Computed values

second transition state in the aqueous cleavage of the Si-C bond of SiF3-CF3 (a cluster model of a low-k film, as made or after a plasma) by HF2⁻, 3 further explicit waters, etchant at 1 mol/L, associative path; at this point: Si-F forms and 2 H transfers / B3LYP-D4/C-PCM / length of the Si–C bond to the leaving group: 1.977 Å / imaginary frequency magnitude: 54 cm⁻¹ / internuclear distance of the nascent Si–F bond: 2.906 Å / angle θ between the incipient bond and the bond to the leaving group (LG): 92 degrees
Si(110) surface with each topmost Si atom bonded to one H atom, etch step (*Si)(*SiH)SiBr2 + Br2(g) → (*SiH)SiBr3 + *SiBr (Br2 breaking the Si-Si back bond; once the site has reacted with 1 HBr), computational cell spanning 1.25 nm² in the surface plane / r2SCAN+rVV10 / product Si–Br bond length (shorter of the two newly formed bonds): 2.22 Å / product Si-Br bond length, longer of two newly formed bonds: 2.26 Å